## a-SiO₂ with an OH site density of 4.1 sites/nm², reaction [C8H18O3P]* + Ru(tmm)(CO)3 → [C8H18O3P]Ru(tmm)(CO)2* + CO (Ru(tmm)(CO)3 = tricarbonyl(trimethylenemethane)ruthenium) at a full inhibitor layer of octylphosphonic acid (bound by OctPO3H2 + OH* → PC8H18O3* + H2O; 4.1 per nm²), less one molecule per cell,, 1.45 nm² cell, gas at 10 Pa
transition-state theory on ωB97M-V//r2SCAN+rVV10 results
remark: not checked against measurements; an unconfirmed saddle; one patch of a glass that a learned potential made; the reference layer relaxed to a lower form; the slab has a lower form; with estimated vibrations
Arrhenius activation energy of the reaction from the adsorbed state (250 °C): 2.01 eV
log10 of the rate constant of the reaction from the adsorbed state in s⁻¹ (250 °C): -7.5
log10 of the reverse rate constant in s⁻¹ (250 °C): 9.0
log10 of the reaction probability per collision (250 °C): -20.1

## amorphous HfO2 with 6.7 OH per nm², reaction HfCl4 → HfCl3* + Cl* at a full inhibitor layer of 1,2-ethanedithiol (bound by ethanedithiol + OH* → C2H5S2* + H2O; 3.3 per nm²), 1.19 nm² cell, gas at 10 Pa
transition-state theory on optB88-vdW//r2SCAN+rVV10 results
remark: not checked against measurements; one patch of a glass that a learned potential made; the product can fall back, so it assumes a further step that takes 1 s; with estimated vibrations
log10 of the net rate per site in s⁻¹, ignoring competing reactions (150 °C): -7.8
log10 of the net rate per site in s⁻¹, ignoring competing reactions (250 °C): -8.6
log10 of the net rate per site in s⁻¹, ignoring competing reactions (350 °C): -9.4

## bare W(110) slab, reaction MoCl5 → MoCl4* + Cl* at a full inhibitor layer of octylphosphonic acid (bound by OctPO3H2 → PC8H18O3* + ½ H2; 5.4 per nm²), less one molecule per cell,, 1.48 nm² cell, gas at 10 Pa
transition-state theory on rev-vdW-DF2//r2SCAN+rVV10 results
remark: not checked against measurements; an inhibitor lifts off the surface, over an unknown barrier; from a constrained structure, not a true saddle; includes a rearrangement of the surface; other bonds change too; the adsorbed precursor is ionized, so this holds only at about one per cell; the inhibitors move aside, over an unknown barrier; the reference layer relaxed to a lower form; the top may be a constrained point on the way into the layer; the top may be too high; with estimated vibrations
Arrhenius activation energy of the reaction from the adsorbed state (400 °C): 1.30 eV
log10 of the rate constant of the reaction from the adsorbed state in s⁻¹ (400 °C): 2.0

## bare Cu(110) slab, HfCl4 adsorbed on a full inhibitor layer of aniline (bound by aniline → C6H6N* + ½ H2; 3.7 per nm²), less one molecule per cell,, 1.08 nm² cell
optB88-vdW//r2SCAN+rVV10 results
remark: not checked against measurements
molecular adsorption energy (negative if bound): -2.17 eV

## TiN (100), bare, reaction [C6H4N3]* + Mo(CO)6 → [C6H4N3]Mo(CO)5* + CO at a full inhibitor layer of benzotriazole (bound by benzotriazole → C6H4N3* + ½ H2; 5.0 per nm²), 1.78 nm² cell
r2SCAN+rVV10 results
remark: not checked against measurements; from a constrained structure, not a true saddle
transition-state energy (relative to the separated reactants): 6.03 eV
activation barrier (from the adsorbed state): 6.43 eV

## bare Ru(0001) slab, reaction Hf(NMe2)4 → C8H23HfN4* + H* (by C-H scission; Hf(NMe2)4 = tetrakis(dimethylamido)hafnium) at a full inhibitor layer of 1,3-diisopropylimidazol-2-ylidene (bound by IiPr → C9H15N2* + ½ H2; 1.9 per nm²), less one molecule per cell,, 1.57 nm² cell
r2SCAN+rVV10 results
remark: not checked against measurements; the top may be a constrained point on the way into the layer
transition-state energy (relative to the separated reactants): -0.92 eV
shift of the transition-state energy by the inhibitor (inhibited less uninhibited surface, each at its best site): 2.65 eV

## pristine cubic TaN(100), distorted, reaction HfCl4 → HfCl3* + Cl* at a full inhibitor layer of 3-hexyne (bound by hexyne → C6H9* + ½ H2; 3.2 per nm²), 1.54 nm² cell
optB88-vdW//r2SCAN+rVV10 results
remark: not checked against measurements; its electronic state is in doubt; the ideal slab's distortion is peculiar to this cell; the inhibitors move aside, over an unknown barrier
reaction energy (from the separated reactants to the adsorbed products): 0.47 eV